First-principles data

| crystal | symmetry | case | functional | remark | result |
|---|---|---|---|---|---|
| Pd(110) slab, initially bare, with Cl surface coverage of 14.0 atoms per square nanometre | - | removal of one surface atom as PdCl2(g), A = 0.86 nm² per surface cell | rev-vdW-DF2//r2SCAN+rVV10 | not checked against measurements; a rebuilt layer, which a real surface needn't reach; an upper bound; its electronic state is in doubt; r2SCAN+rVV10's magnetism here may be an artefact | ΔE_removal at the most favorable site found, with any ligands drawn from the surface 3.70 eV |
| gaseous Rh(CO)(N2)⁻ | - | singlet, anion of: carbonyl(dinitrogen)rhodium | ωB97X-D3(BJ) | - | stockholder (Hirshfeld) charge on Rh -0.32 e; net Hirshfeld charge on coordinated CO -0.42 e; Hirshfeld charge on the dinitrogen ligand -0.26 e |
| low-density amorphous structure of InGaZnO4 at 4.75 grams per cubic centimetre | - | O atom (neighbours Ga at 1.84 Å (which has 4 O), Ga at 1.90 Å (4 O), In at 2.11 Å (4 O); 2.3 Å from the defect) at an O vacancy (charge +2; the missing O was bonded to 1 In and 2 Ga; nearest metals In at 2.5 Å, Ga at 2.6 Å, Ga at 2.8 Å, Zn at 3.3 Å and Zn at 3.3 Å) | r²SCAN | such values missed their lab check; a learned potential made the glass | C_Q(¹⁷O) 6.26 MHz; EFG tensor asymmetry 0.19 |
| bare Mo(110) | - | surface Mo atom (bonded to 10 Mo, and to N of the adsorbate; level with the adsorbate-free surface's top heavy atom; one of 2 alike) beside intact adsorbed NO, coverage 0.89 per nm² | r2SCAN on r2SCAN+rVV10 geometries | - | ground-state partial charge on Mo from Bader analysis 0.31 e; q_Bader(Mo) with the core hole (hole charge included) -0.13 e; initial-state Mo 3d5/2 CLS range over like atoms (max − min) 0.19 eV |
| gas-phase ion-pair formation e⁻ + GeMe(NMe2) → GeMe⁺ + NMe2⁻ + e⁻ | - | - | ωB97M-V//ωB97X-D3(BJ) | not checked against measurements | thermochemical threshold at 0 K 9.67 eV |
| bare Ge(100), with buckled dimers (p(2×2)) | - | reaction SnCl4 → SnCl3* + Cl*, 1.28 nm² cell | rev-vdW-DF2//r2SCAN+rVV10 | not checked against measurements | reaction energy from the separated reactants to the adsorbed products -2.42 eV |
| A15 Nb3Al | #223 | - | r2SCAN with spin–orbit coupling | not checked against measurements; the lattice has imaginary phonons at 295 K in one or more functionals | Fermi surface area (both spin channels included) 37.9 Å⁻²; ⟨v_F⟩ 2.93 ×10⁵ m/s; electronic density of states at the Fermi energy, N(E_F) 1.66 states/(eV atom) |
| alpha-Al2O3 | #167 | vacancy–Si complex (v_Al–Si_Al), charge state -2 | r²SCAN | such values missed their lab check, which had only other elements | Al 2p XPS binding energy shift from the pristine host (initial-state approximation, one atom 1.1 Å away from the defect center) -0.73 eV; Al 2p XPS binding energy shift from the pristine host (initial-state approximation, one atom 5.5 Å away from the defect center) -1.37 eV; Al 2p XPS binding energy shift from the pristine host (initial-state approximation, one atom 5.9 Å away from the defect center) -0.94 eV |
| RuCpEt(CO)2 adsorbed on amorphous Si2N2O with 1.7 NH2, 3.4 OH and 3.4 NH per nm² | - | molecular adsorption, coverage 0.85 nm⁻² | ωB97M-V//r2SCAN+rVV10 | not checked against measurements; one small patch, and a learned potential made the glass; the surface is metastable, as it has a lower form | adsorption energy, defined as E(adsorbate/surface) − E(surface) − E(free adsorbate) -0.91 eV |
| adsorbate-free Si(001)-(2×1) strained biaxially by +3.0% in the surface plane | - | reaction P (second layer) + Si (top layer) → P (top layer) + Si (second layer) (direct exchange between the top two layers; the two bonded atoms swap places directly, with no adatom or vacancy to help), lateral cell area of 2.51 nm² | transition-state theory on r2SCAN+rVV10 | not checked against measurements; a bare dimer is flat rather than buckled in some state; on this stretched face a flat dimer may be lower | log10 of the rate constant in s⁻¹ at 400 °C 3.8; log10 of the rate constant in s⁻¹ at 600 °C 5.9; log10 of the rate constant in s⁻¹ at 800 °C 7.2; log10 of the rate constant in s⁻¹ at 1000 °C 8.0 |
| polar orthorhombic (Pca2_1) HfO2, Si on 3.12% of cation sites, uncompensated O vacancies on 1.56% of O sites | - | fully relaxed, one Hf31SiO63 SQS, uniform shift-across (SA) switching path through Pbcm, O passing through the cation planes | DFT-LDA | the same calculation in r2SCAN+rVV10 missed its lab check; real films switch at far lower fields | intrinsic coercive field from max. dE/dP along the path, forward switching 18.9 MV/cm; intrinsic coercive field from max. dE/dP along the path, backward switching 19.3 MV/cm |
| amorphous HfO2 with 6.7 OH per nm² | - | (cyclopentadienyl)tris(dimethylamido)hafnium adsorbed on a full inhibitor layer of acetic acid (bound by AcOH + OH* → C2H3O2* + H2O; 6.7 per nm²), less one molecule per cell,, 1.19 nm² cell | r2SCAN+rVV10 | a better pose may have been missed; one patch of a glass that a learned potential made | shortest distance from the molecule's H to an inhibitor's O 2.45 Å; height of the precursor Hf atom above the topmost heavy atom of the undisturbed layer 2.6 Å; net charge of the adsorbed molecule by Bader charge analysis 0.02 e |
| trigonal Ni2Al3 | #164 | 0.2 atomic percent excess nickel | r2SCAN + transition-state theory with r2SCAN vibrations | this method missed its lab check on diffusion in compounds; leaves out a mechanism that could be faster; a lower path may exist | local Arrhenius slope −k_B ∂ln D/∂(1/T) at 300 °C for net-transport, non-tracer D of whole formula units within the basal plane 3.36 eV; log10[D_f.u. (cm² s⁻¹)] for net mass transport, not tracer diffusion, at 100 °C, ⊥ c -47.5; log10[D_f.u. (cm² s⁻¹)] for net mass transport, not tracer diffusion, at 300 °C, ⊥ c -31.7; log10[D_f.u. (cm² s⁻¹)] for net mass transport, not tracer diffusion, at 400 °C, ⊥ c -27.3; basal-plane Arrhenius prefactor of the formula-unit diffusivity for net mass transport, non-tracer 0.007 cm²/s; ΔV* of the net-transport diffusivity of whole formula units (not tracer), in the basal plane 1.39 atomic volumes |
| an adlayer of OH on Mo/N-terminated β-Mo2N(001) | - | 1.08 nm² cell | rev-vdW-DF2 | - | work function Φ at 7.4 nm⁻² 4.65 eV; mean atoms-in-molecules (Bader) net charge per adsorbate at 7.4 per square nanometre -0.55 e; work function Φ at 9.3 nm⁻² 5.03 eV; mean atoms-in-molecules (Bader) net charge per adsorbate at 9.3 per square nanometre -0.53 e; work function Φ at 11.1 nm⁻² 5.38 eV; mean atoms-in-molecules (Bader) net charge per adsorbate at 11.1 per square nanometre -0.51 e |
| α-quartz SiO2 | #154 | vanadium substituting for Si, spin magnetic moments of 1 and 2 μB in charge states 0 and -1, respectively | r²SCAN | such barriers missed their lab check, and real ones can be far lower | ΔE_b for electron capture, q = 0 (classical, from potential energy curves along the configuration coordinate) 0.23 eV; non-radiative electron-capture barrier by Marcus theory, starting from charge state 0 0.22 eV; Marcus-theory energy barrier to hole capture, initial charge -1 2.05 eV |
| Nb5Sb4 | I4/m | r2SCAN structure | r2SCAN with spin–orbit coupling | - | (ρ₀λ)_a, constant mean free path 30.4 ×10⁻¹⁶ Ω m²; ρ₀λ product along c (constant mean free path approximation) 20.8 ×10⁻¹⁶ Ω m²; resistivity scaling figure of merit ρλ (constant-λ approximation, from orientation-averaged σ) 26.4 ×10⁻¹⁶ Ω m² |
| an isolated pair of neutral K and Ni atoms | - | lowest electronic state found, spin-unrestricted | scalar-relativistic r2SCAN | - | ⟨S**2⟩ at r = 0.5 Å 0.77; ⟨S**2⟩ at r = 0.6 Å 0.75; ⟨S**2⟩ at r = 0.7 Å 0.75; ⟨S**2⟩ at r = 0.8 Å 0.75; ⟨S**2⟩ at r = 0.9 Å 0.75; ⟨S**2⟩ at r = 1 Å 0.75 |
| amorphous InGa3Zn2O8 with an amorphous Al2O3 overlayer | - | O atom (bonded to 1 H at 0.99 Å, 1 Al at 1.83 Å and 1 Ga at 1.96 Å; bonded to the added H; at the interface) at an O vacancy with added 2 H (charge +4; 0.7 Å into the amorphous InGa3Zn2O8 from the interface) in a stack | HSE06 ΔSCF | atoms' shifts narrowly missed their lab check; one small model of the interface; includes a wider rearrangement of the stack; the passivant doesn't stay bonded at the defect | O 1s core-level shift relative to the same atom in the defect-free structure 3.27 eV |
| SiClOC(CH3)(CHC(CH3)(O))(a) fragmentation to acac(a) + SiCl(a) on (111)-oriented NiSi2 with a terminating layer of Si | - | acac: acetylacetonate | RPBE//rev-vdW-DF2 | not checked against measurements | reaction energy at infinite separation of the adsorbed species 0.37 eV |
| beta-Si3N4 | - | vacancy–B complex (v_N–B_Si), charge -1, spin 1/2, on the N site with 3 Si at a mean 1.73 Å, about Cs symmetry, nucleus: N with 3 Si at 1.71 to 1.81 Å, 1.81 Å from the atom with the most spin, mean of 2 alike | DD-PBE0 on HSE06 geometries | this charge is never the stable one | isotropic ¹⁴N hfcc 9.16 MHz; dipolar hyperfine coupling T of ¹⁴N (A∥ = A_iso + 2T) 0.58 MHz; e²Qq/h (¹⁴N) -2.29 MHz; site spin magnetisation (Voronoi-cell integration) 0.013 electrons |
| Σ51 (551)[1-10] symmetric tilt grain boundary in CsCl-type RhAl | - | - | GGA-PBEsol | not checked against measurements | grain boundary energy 1.470 J/m2 |
| HCl-assisted H2O2 oxidation of the Si-Si bond of the Si model cluster Si(OH)3-SiH3 in aqueous solution | - | extra explicit H2O: 3, etchant: 1 M and preassociated, oxidation: multistep | r2SCAN-D4/SMD//B3LYP-D4 | this method missed its lab check | ΔG_PC relative to isolated reactants (T = 25 °C) -536.8 kJ/mol |
| random wurtzite Al0.917B0.083N alloy | - | - | r²SCAN | - | mean Bader charge of Al 2.50 e; mean Bader charge of B 2.18 e; mean Bader charge of N -2.47 e |
| gas-phase reaction [Zr(nPr)4]2 → 2 Zr(nPr)4 | - | - | PBE0-D3(BJ) | not checked against measurements | enthalpy of dissociation at 298 K 63.9 kJ/mol; entropy of reaction at 298 K and 1 bar 247 J/(mol K) |